Computed values

At the DFT-r2SCAN level, a (31-1) slab of MgGa2F6 (space group C2/c, monoclinic) (terminated by F over 2 F, from the bulk band edges) shows an electron affinity (EA) of 3.42 eV.
According to DD-RSH-CAM, substitutional Li on the Mg site (Li_Mg) in ordered Mg0.25Cd0.25Zn0.5Se (space group I-42m, tetragonal) (remark: further charges may be stable) has a charge-state transition level (+1/−1) referenced to the VBM of 0.63 eV and a charge-state transition level (+1/−1) under the CBM of 2.45 eV.
According to DFT-r2SCAN, a (110) slab of Mg6Pd (space group Cmcm, orthorhombic) (terminated by Mg over 2 Mg) has an isotropic surface stress f (tensile positive) of 0.4 N/m.
According to DFT-HSE06, migration of the Mo interstitial in tetragonal SnO (q = +2, unpaired electrons: 2) (remark: The search reached its limit of time before it had tried every likely hop, so a lower path is likelier than usual) has a migration energy in the (0 0 1) plane of 1.55 eV.
According to DFT-r2SCAN, a (100) slab of DyCoSn (space group Pnma, orthorhombic) (terminated by Dy over Co) has an isotropic surface stress f (tensile positive) of 1.0 N/m.
According to r2SCAN with HSE06 band edges, a substitutional Ir dopant (Ir_Si) in Si has a number of unpaired electrons (q = +1) of 0.00, a number of unpaired electrons (q = 0) of 1 and a number of unpaired electrons (q = -1) of 0.00.
According to r2SCAN with HSE06 band edges, a Ba monovacancy (V_Ba) in Ba3Ca2Si2N6 (space group C2/c, monoclinic) (site 8f at 0.06 0.24 0.99) (remark: further charges may be stable) has a full width at half maximum of the emission band at 300 K for electron capture at charge -1 of 0.49 eV.
According to DFT-r2SCAN, Nd2GeO5 (space group P2_1/c, monoclinic) (remark: 4f levels left out) has an E_hull of 0.0 meV atom⁻¹ and a ρ of 6.31 g/cc. Experimentally, Nd2GeO5 (phase not stated) has a density of 6.55 g/cm³.
According to DFT-r2SCAN, the (100) surface of C15 LuRh2 (space group Fd-3m) (ending in half a plane of Lu over 2 Rh) has a γ_surf of 1.97 J/m^2.
According to r2SCAN+rVV10 with HSE06 band edges, substitutional vanadium on the Sb site in rhombohedral Sb2Te3 (remark: further charges may be stable) has a number of unpaired electrons (q = -1) of 3.
At the DFT-r2SCAN level, the (101) surface of CdSbS2Br (space group C2/m) (ending in S over S and Br, from the bulk band edges) shows an electron affinity (EA) of 4.51 eV.
According to DFT-r2SCAN, a (111) slab of Heusler ScNi2Ga (terminated by a half layer of Sc over Ni) has an isotropic surface stress f (tensile positive) of 4.7 N/m.
At the DFT-HSE06 level, a (116) slab of Sr2Ca2As2O (space group I4/mmm, tetragonal) (terminated by a half layer of Ca over As, from the bulk band edges) shows a VBM depth below vacuum of 3.40 eV.
At the r2SCAN+U level, CrTa2O6 (space group P2_1/c, monoclinic) shows an E_hull of 22 meV atom⁻¹, a ρ of 8.10 g/cc and an E_form (SOC) of -2.909 eV/atom.
According to DFT-r2SCAN, a (11-1) slab of YTaO4 (space group P2_1/c, monoclinic) (terminated by O over O and O) has a γ_surf of 0.86 J/m^2.
At the DFT-r2SCAN level, a pair made of substitutional Al on the Ga site and substitutional Al on the Zn site (Al_Ga–Al_Zn) in InGaZnO4 (space group P2/m, monoclinic) (an ordered alloy) shows a complex binding energy (positive means attraction) for (Al_Ga-Al_Zn)^{+1} from Al_Ga^{0} + Al_Zn^{+1} of 0.00 eV.